CaNiSnO9P2 (space group Pnma, orthorhombic)
functional: r2SCAN+U
largest sphere-integrated spin magnetic moment: 1.73 Bohr magnetons
splitting between spin-up and spin-down bands averaged over the top 1 eV of filled states: 0.010 eV
avg. spin splitting (CBM to CBM + 1 eV): 0.019 eV
E(best non-AM order) − E(best AM order): 0.0 meV per magnetic atom

intermetallic La2YCo2 (space group C2/c, monoclinic)
functional: r2SCAN meta-GGA
largest sphere-integrated spin magnetic moment: 0.85 Bohr magnetons
splitting between spin-up and spin-down bands averaged over the top 1 eV of filled states: 0.066 eV
avg. spin splitting (CBM to CBM + 1 eV): 0.069 eV
E(best non-AM order) − E(best AM order): -2.9 meV per magnetic atom